First-principles data

## IrPt2Al3 in I4/mmm, #139, neutral Ir antisite on the Pt site (Ir_Pt) (next to 8 Al and 4 Ir), pure-element reservoirs, 24-atom supercell
optB88-vdW results
remark: doubtful: it includes the strain energy of another functional's geometry
formation enthalpy: -0.03 eV

## Hf6C5 in R-3m, #166, neutral C vacancy (V_C) (3-fold site), 33-atom supercell
HSE06 results
N(E) within ~0.4 eV of E_F: 0.353 states/eV per atom

## Pt8Pd, (110) film, about 12 Å thick ({100} on the underlying cubic axes), with Ni for the outermost Pt
HSE06 results
total magnetic moment per atom: 0.61 μB/atom

## Nb4WC2N3 in P3m1, F substituting for C (site 1 of 2), 1 in 8
r²SCAN results
energy of substitution: -2.33 eV

## In2GaAl3As6 in P31m, #157
evGW@r2SCAN results
calculated maximum gap around the Fermi energy: 1.664 eV
calculated HOMO-LUMO gap: 1.664 eV

## Ga3AlP2Sb2 in P3m1, #156, (11-20)-oriented surface, slab thickness = 6.1 Å
r²SCAN results
specific surface energy: 0.55 J/m^2

## rutile germanium(IV) oxide, Ni replacing Ge (Ni_Ge), substitution level 1/16
PBEsol+DMFT results
largest screened d-shell local moment in the paramagnetic phase: 0.181 μB
instantaneous d-shell moment (maximum over sites): 1.176 μB

## sodium hydride (NaH) in Fm-3m, #225, (001)-oriented surface, slab thickness = 11.9 Å
PBEsol results
specific surface energy: 0.23 J/m^2

## Sr2Ag4ZnAl3 in P-4m2, #115, Ge replacing Al (Ge_Al) (4-fold site), substitution level 1/12
PET-OMat-S (machine-learned potential) results
energy of substitution: -0.04 eV

## Y3PtAuAgIn3 in P3, #143, neutral H at an interstitial site (H_i), pure-element reservoirs, 27-atom supercell
optPBE-vdW results
remark: doubtful: it includes the strain energy of another functional's geometry
formation enthalpy: -0.13 eV

## Ti4Nb3 in P21/m, neutral Nb vacancy (site 2 of 3), 28-atom cell, Nb-rich
vdW-DF3-opt1 results
remark: doubtful: it includes the strain energy of another functional's geometry
formation enthalpy: 2.19 eV

## GeSi2 in P6_3/mmc, #194, Ga replacing Ge (Ga_Ge), substitution level 1/12
PET-OMAD-S (machine-learned potential) results
energy of substitution: 0.28 eV

## Mg2IrSi2 in P4/mbm, #127
r²SCAN results
lattice parameter a: 6.216 Å
unit-cell parameter c: 4.162 Å
density: 6.133 g cm⁻³
⟨d_NN⟩: 2.488 Å
shortest interatomic contact: 2.345 Å

## Mn2CoPd8 in C2/m
PBEsol results
remark: doubtful
total magnetic moment per atom: 1.05 μB/atom

## indium sesquitelluride (In2Te3) in R-3c, #167, (0001)-oriented surface, slab thickness = 10.0 Å
HSE06 results
remark: doubtful: this k-mesh is coarse for a metal
electron affinity (EA): 5.23 eV

## LaAu2ZnGa in I-4m2
r²SCAN results
N(E) within ~0.2 eV of E_F: 0.605 states/eV per atom